{"formula": "the product complex of the gas-phase protolysis IrCl3 + HI → IrCl2I + HCl", "case": "triplet", "xc": "ωB97X-D3(BJ)", "H-Cl distance (bond that the reaction forms) [Å]": 1.30, "H-Cl Mayer bond order (bond that the reaction forms)": 0.91}
{"formula": "4H-SiC(000-1), with one H on each top C atom", "case": "O atom (in OH; bonded to H, and to C of the surface) of reacted atomic O (turned into OH (with H from the slab, on C)), coverage 1.02 per nm²", "xc": "HSE06 ΔSCF on r2SCAN+rVV10 geometries", "remark": "other products may be lower", "core-level O 1s binding energy (from the vacuum level of the adsorbate-free surface, calibrated to one measured line) [eV]": 536.02}
{"formula": "substitutional P on the Ni site at the Σ5(210)[001] symmetric tilt grain boundary of CsCl-type NiAl", "case": "boundary loaded with 2.73 solute atoms per nm²", "xc": "PBEsol + Landauer transport", "remark": "the same calculation in r2SCAN missed its lab check on pure metals' clean boundaries; may not be converged", "specific resistance added to the clean boundary's [fΩ m²]": 0.361, "specific resistance [fΩ m²]": 1.14, "mean electron reflection probability [%]": 53.9, "Landauer conductance per area [×10¹⁵ S/m²]": 0.4713}
{"formula": "the reaction SiI3N(C(CH3)(NCH3))(CH3)* → SiI2N(C(CH3)(NCH3))(CH3)* + I* on Co/Si-terminated CoSi(100)", "xc": "harmonic transition-state theory on r2SCAN+rVV10//rev-vdW-DF2", "remark": "the same calculation in rev-vdW-DF2 missed its lab check on barriers; the saddle is mainly another motion than the bond's breaking; the slab's lower magnetic state isn't used", "log10 of the backward rate constant in s⁻¹ (300 °C, per site at unit coverages)": -6.1, "log10 of the reaction probability per collision from the gas (300 °C)": 0.0}
{"formula": "polar orthorhombic (Pca21) Hf0.5Zr0.5O2 with N on 1.56% of the anion sites and F on 1.56% of the anion sites", "case": "relaxed lattice parameters and positions (zero stress), one Hf16Zr16O62NF SQS, no configurational averaging", "xc": "r2SCAN+rVV10", "effective coordination number of Hf": 6.8, "mean bond length of Hf [Å]": 2.135, "effective coordination number of Zr": 6.7, "mean bond length of Zr [Å]": 2.145, "effective coordination number of O": 3.4, "mean bond length of O [Å]": 2.138}
{"formula": "the aqueous cleavage of the Si-N bond of Si(NH2)2F-NHSiH3 (a cluster model of silicon nitride) by acid hydrolysis with H3O⁺", "case": "2 further explicit waters, etchant at 1 mol/L, an alternative to the lowest path found, associative path", "xc": "PBE0-D3(BJ)/SMD//B3LYP-D4", "remark": "this method missed its lab check; rough, as a constrained structure stands in for a saddle; ωB97M-V's Si-N barriers are far below those from measured etch rates", "Gibbs energy barrier at 25 °C (largest rise from the reactants or any minimum reached first) [kJ/mol]": 55.2}
{"formula": "Lu3Ni6Si2", "sg": "Im-3m", "case": "r2SCAN structure", "xc": "HSE06", "product ρλ of resistivity and mean free path (constant mean free path) [×10⁻¹⁶ Ω m²]": 104}
{"formula": "e + Co(SiCl3)(CO)3 → SiCl3 + Co(CO)3+ + 2e (dissociative ionization, gas phase)", "xc": "ωB97M-V//ωB97X-D3(BJ)", "remark": "not checked against measurements; the double hybrid and the other functionals disagree", "thermochemical threshold energy at 0 K [eV]": 9.08}
{"formula": "gaseous HfEtCl", "case": "name: chloro(ethyl)hafnium", "xc": "ωB97M-V//ωB97X-D3(BJ)", "remark": "not checked against measurements; the spin-orbit correction may lower a closed shell slightly too much", "vertical ionization energy [eV]": 7.24, "adiabatic ionization energy (the cation is rearranged) [eV]": 6.66, "vertical electron affinity [eV]": 0.59, "adiabatic electron affinity [eV]": 0.72}
{"formula": "reaction Ru(acac)2(CO)2(g) + 2 SiH(CH3)3(g) → Ru(s) + 2 SiH3OC(CH3)(CHC(CH3)(O))(g) + 7/2 C2H4(g) + CO2(g)", "case": "acac: acetylacetonate", "xc": "r2SCAN+rVV10//rev-vdW-DF2", "remark": "this method missed its lab check, putting depositions too far uphill", "electronic reaction energy [eV]": 5.48, "reaction free energy with each gas at 1 bar (200 °C) [eV]": 2.71, "reaction free energy with each gas at 1 bar (300 °C) [eV]": 2.22, "reaction free energy with each gas at 1 bar (400 °C) [eV]": 1.73}
{"formula": "Br–Si bond cleavage in adsorbed SiBr on W(110), leaving Br* and Si*", "xc": "r2SCAN+rVV10//rev-vdW-DF2", "remark": "the same calculation in rev-vdW-DF2 missed its lab check; the saddle is mainly another motion than the bond's breaking", "activation barrier from the adsorbed reactant [eV]": 0.32}
{"formula": "gas-phase reaction Zr(OMe)3(OtBu) → Zr(OH)(OMe)3 + Me2C=CH2", "xc": "transition-state theory on CCSD(T)//PBE0-D3(BJ)", "remark": "not checked against measurements", "log10 of the high-pressure rate constant in s⁻¹ (200 °C)": -15.7, "log10 of the high-pressure rate constant in s⁻¹ (300 °C)": -10.6, "log10 of the high-pressure rate constant in s⁻¹ (400 °C)": -6.9}
{"formula": "TiI4 adsorption on Si(100)-2×1 with a single H on each atom of every dimer", "case": "molecularly adsorbed at 0.85 per nm²", "xc": "RPBE-D3//r2SCAN+rVV10", "remark": "not checked against measurements", "adsorption energy (negative if bound) [eV]": -0.53}
{"formula": "Ti–Sb pair (neutral atoms, isolated)", "case": "lowest electronic state found, unrestricted calculation", "xc": "scalar-relativistic CCSD(T)", "remark": "less sure, as one determinant describes the pair poorly; unlike r2SCAN's", "net number of unpaired spins (1.5 Å apart)": 1, "net number of unpaired spins (1.8 Å apart)": 1}
{"formula": "wurtzite-structure (B4) CoO(0001) with 5.7 bridging OH per nm², standing in for the native oxide of cobalt", "case": "reaction [C2H3O2]* + Ru(EtCp)2 → EtCp* + [C2H3O2]Ru(EtCp)* (Ru(EtCp)2 = bis(ethylcyclopentadienyl)ruthenium) at a full inhibitor layer of acetic acid (bound by AcOH + OH* → C2H3O2* + H2O; 5.7 per nm²), in-plane cell area 1.40 nm², pressure of the gas 10 Pa", "xc": "transition-state theory on HSE06-D3(BJ)//r2SCAN+rVV10", "remark": "not checked against measurements; from a constrained structure, not a true saddle; the final products' energy is unknown; with estimated vibrations", "log10 of the net rate per site in s⁻¹, ignoring competing reactions (150 °C)": -55.1, "log10 of the net rate per site in s⁻¹, ignoring competing reactions (250 °C)": -44.8, "log10 of the net rate per site in s⁻¹, ignoring competing reactions (350 °C)": -37.8}
{"formula": "freestanding ZrO2 membrane with (001) faces and 4 cation layers, derived from the polar oIII polymorph (Pca2_1)", "case": "polar c axis, 1 O²⁻ moved from the negative face to the positive face per 1×2 surface supercell of 53 Å²", "xc": "one-shot HSE06 on r2SCAN+rVV10 orbitals and geometries", "remark": "not checked against measurements", "energy of the crystal that it was cut from relative to the bulk monoclinic (P21/c) phase [meV per cation]": 62.4}